Computed values

1. monoclinic CoCu (#10): DFT (PBEsol) density of states within about 0.2 eV of the Fermi level 0.927 states/eV per atom, spin polarisation near the Fermi level -64.69 %, largest spin moment on one atom 1.705 μB
2. tetragonal LaMnSi (#129), (100) surface, 10.0 Å thick film: DFT (PBEsol) density of states within about 0.2 eV of the Fermi level 0.809 states/eV per atom, spin polarisation near the Fermi level -16.94 %, largest spin moment on one atom 2.047 μB